La₂MgZnN (#123) by DFT-LDA (remark: without LO-TO splitting) => highest Γ-point phonon frequency 565 1/cm
Cd₆ZrO₈ (#225) by r²SCAN (remark: without LO-TO splitting) => highest Γ-point phonon frequency 590 1/cm
HfZr₅C₃N₃ (#156) by MACE-MPA-0 (machine-learned potential) (remark: without LO-TO splitting) => highest Γ-point phonon frequency 659 1/cm
KB₂SbO₆ (#148) by GGA-PBEsol (remark: without LO-TO splitting) => highest Γ-point phonon frequency 1225 1/cm